When an O vacancy holding one H in amorphous In-Sn-Zn oxide (In:Sn:Zn = 3:1:2) (mean over sites) is calculated with DD-PBE0 (remark: a learned potential made the glass; not checked against measurements; in r2SCAN it would probably ionise first at some sites), the lowest single-hop barrier (charge +1, from H on metal to a hydroxyl) is 1.16 eV and the lowest single-hop barrier (charge +1, H moves among the metals) is 1.48 eV.

We ran PBE0-D4//rev-vdW-DF2 on solid W(dmamp)2(NtBu)2 (molecular crystal, space group P-1, 2 formula units per primitive cell) (remark: the same calculation in rev-vdW-DF2 missed its lab check on differences between like compounds; melting and decomposition are ignored; this method overstates metal-organics' vapor pressures, on average over tenfold) and found that its log10 of the vapor pressure in Pa (25 °C) is 0.1, its log10 of the vapor pressure in Pa (100 °C) is 3.7, its log10 of the vapor pressure in Pa (150 °C) is 5.4, its log10 of the vapor pressure in Pa (200 °C) is 6.7 and its sublimation temperature at a vapor pressure of 1 Torr is 336 K.

When RuO4 on O-precovered Mo(110) (half monolayer, threefold hollows, 2×1 periodicity) (coverage 0.89 per nm², intact) is calculated with rev-vdW-DF2 (remark: partly dissociated, with a bond stretched by over 18%; at best metastable, as a reacted form is lower in r2SCAN+rVV10; a bond of the surface opens), the shortest bond from adsorbate O to surface Mo is 2.05 Å.

When inward diffusion of H at the Si-terminated tetragonal WSi2(112) surface (1.2 H atoms/nm², from its most stable site on the surface to that up to 2.15 Å deep) is calculated with rev-vdW-DF2 (remark: not checked against measurements), the overall barrier (without zero-point energy) is 1.79 eV, the zero-point correction to the barrier is -0.05 eV and the rate prefactor (300 °C) is 1.1e+13 s⁻¹.

We ran PBEsol ΔSCF on r2SCAN+rVV10 geometries on an O atom (in C3H9HfO3; bonded to C and Hf; accepting an H bond from O; one of 3 alike) of the adsorbed product of the step O-H* + Hf(OMe)4 → O-Hf(OMe)3* + MeOH on hydroxylated α-Al2O3 (0001) facet with bridge-bonded OH at a surface concentration of 15.3/nm² (coverage 0.73 per nm²) (remark: its lab check passed, but had no case like this; the product may have lower forms) and found that its core-level O 1s binding energy (from the vacuum level of the adsorbate-free surface, calibrated to one measured line) is 535.22 eV and its core-level O 1s binding-energy shift (relative to the substrate's own line) is 0.88 eV.

When the gas-phase dissociative ionization e⁻ + Zr(OMe)4(OH2) → Zr(OMe)4⁺ + H2O + 2 e⁻ is calculated with ωB97M-V//ωB97X-D3(BJ) (remark: not checked against measurements), the thermochemical threshold energy at 0 K is 9.39 eV.

We ran HSE06 (partly with r2SCAN force constants) + T-matrix and Boltzmann transport on a vacancy on Zr's site in monoclinic ZrO2 (space group P21/c) (charge -4, no free-carrier scattering, 1e20 defects/cm³, averaged over directions) (remark: the same calculation in r2SCAN missed its lab check on dopants that give free carriers; the defect's scattering is probably a little low; the change in the bonds probably reaches beyond the atoms calculated; the host's anharmonic force constants fit less well than usual; a lower structure may have been missed; this charge state may not be the stable one) and found that its lattice thermal conductivity at 200 K is 9.32 W/(m K), its lattice thermal conductivity at 400 K is 5.89 W/(m K) and its lattice thermal conductivity at 600 K is 4.53 W/(m K).

We ran transition-state theory on r2SCAN+rVV10 on WF6 adsorbed on a full inhibitor layer of bis(dimethylamino)dimethylsilane (bound by SiMe2(NMe2)2 + H* → SiC4H12N* + C2H7N; 2.1 per nm²) on amorphous SiO2 surface bearing 4.1 OH groups per nm² (1.45 nm² cell, gas at 10 Pa) (remark: not checked against measurements; one patch of a glass that a learned potential made; the slab has a lower form; with estimated vibrations) and found that its log10 of the equilibrium fractional coverage by the intact molecule, ignoring reactions (400 °C) is -9.2.

When Ti adatom on fcc Ir(111), one per surface cell (102 Å² surface cell) is calculated with r2SCAN meta-GGA, the mean Ir-Ti bond length between added atoms and the substrate is 2.37 Å.

When the adsorbed product of the step O-H* + SiMe3(NMe2) → O-SiMe3* + HNMe2 on hydroxylated hexagonal La2O3(0001) (10.0 OH/nm²) (coverage 0.83 per nm²) is calculated with r2SCAN on r2SCAN+rVV10 geometries (remark: one of several forms of this termination; the surface is metastable, as it has a lower form; the product may have lower forms), the shift of the vacuum level by the adsorbate (relative to the adsorbate-free surface) is 0.23 eV.

We ran CCSD(T)//ωB97X-D3(BJ) on the reaction WF2(g) → WF(g) + F(g) (remark: not checked against measurements; a ground state's spin is unsure) and found that its bond dissociation energy at 0 K is 6.39 eV.

We ran DFT-LDA on AlN (wurtzite), Ga content 8.33% and Lu content 8.33% of cation sites (stress-free, one quasi-random Al40Ga4Lu4N48 cell) (remark: the same calculation in HSE06 missed its lab check) and found that its computed band gap (counting any defect levels) is 3.77 eV.

When an F atom (bonded to Ru of the surface; F-surface Ru 2.01 Å) of reacted ClF3 (split into ClF2 (on Ru) and F (on Ru)) on Ru(0001) fully covered with fcc-site H (coverage 0.99 per nm²) is calculated with RPBE ΔSCF on r2SCAN+rVV10 geometries (remark: not checked against measurements; other products may be lower), the core-level F 1s binding-energy shift (relative to F bonded to Cl in gaseous ClF3, the mean over its unlike such atoms, after adding the adsorbate-free surface's work function) is -6.19 eV.

When the reaction H2O → OH* + H* (dissociative adsorption) on amorphous InGaZnO4 with no terminating surface groups (1.16 nm² cell) is calculated with HSE06-D3(BJ)//r2SCAN+rVV10 (remark: not checked against measurements; one patch of a glass that a learned potential made), the adsorption energy before reaction (negative if bound) is -1.37 eV, the reaction energy (from the separated reactants to the product) is -1.40 eV and the reaction energy (from the separated reactants to the product, at the best site found) is -1.58 eV.

When t-phase (P42/nmc) HfO2 with La and Sc dopants on 3.12% and 3.12% of the cation sites and compensating vacancies on 1.56% of the O sublattice (stress-free, one quasi-random Hf30LaScO63 cell) is calculated with r2SCAN+rVV10 (remark: the tetragonal cell is distorted, and is tetragonal only on average), the mean Bader charge of La is 2.15 e, the mean Bader charge of Hf is 2.73 e, the mean Bader charge of Sc is 2.16 e and the mean Bader charge of O is -1.37 e.

We ran ωB97M-V//ωB97X-D3(BJ) on the HfH + F⁻ channel of DEA to gaseous HfHF (remark: not checked against measurements; spin-contaminated) and found that its thermochemical threshold energy at 0 K is 3.42 eV.